Simulation summary

When TiSn2S3Se3 (R3, No. 146) (+1% uniaxial strain along [11-20]) is calculated with rev-vdW-DF2, the mean atomic volume is 24 Å3/atom.
When Fr9SbAs2 (Immm, No. 71) is calculated with r2SCAN, the mean atomic volume is 49 Å3/atom.
We ran PET-OMat-S (machine-learned potential) on LuNb2Al4 (I4/mmm, No. 139) and found that its mean atomic volume is 18 Å3/atom.
When InB3NP3 (Pm) (at 3 GPa) is calculated with GFN1-xTB (tight binding), the mean atomic volume is 13 Å3/atom.
When Ba4BiTe2I (I4/mmm) is calculated with PET-MAD-S 1.6 (machine-learned potential), the mean atomic volume is 45 Å3/atom.
When Ca3ScPt4 (P4/mmm, No. 123) is calculated with HSE06, the mean atomic volume is 20 Å3/atom.
When Ag2S3 (R-3m, No. 166) is calculated with rVV10, the mean atomic volume is 19 Å3/atom.
We ran MACE-MPA-0 (machine-learned potential) on Sn5S2SeTe2 (C2/m) and found that its mean atomic volume is 29 Å3/atom.
When MnNi5Ga6 (Immm, No. 71) (-1% biaxial strain in the (001) plane) is calculated with HSE06 (remark: not the ground state; doubtful: it relaxed to a cell whose proportions differ from the given one's by over 8%), the mean atomic volume is 12 Å3/atom.
When Fe5Pt3 (I-4m2, No. 119) (at 3 GPa) is calculated with MEAM (force field), the mean atomic volume is 13 Å3/atom.
We ran PBEsol on MoSi2-type Cr2Al and found that its mean atomic volume is 12 Å3/atom.
When MnCo2Tl3 (P4/mmm, No. 123) is calculated with PBEsol, the mean atomic volume is 17 Å3/atom.
When BaInAlO4 (I4mm, No. 107) is calculated with r2SCAN, the mean atomic volume is 13 Å3/atom.
When ilmenite-type ZnSnO3 (R-3, No. 148) is calculated with r2SCAN, the mean atomic volume is 11 Å3/atom.
We ran LDA on Li3AgLu4Te8 (P-3m1, No. 164) and found that its mean atomic volume is 25 Å3/atom.
When LuTaN2O (P4mm, No. 99) (at 10 GPa) is calculated with MACE-MPA-0 (machine-learned potential), the mean atomic volume is 13 Å3/atom.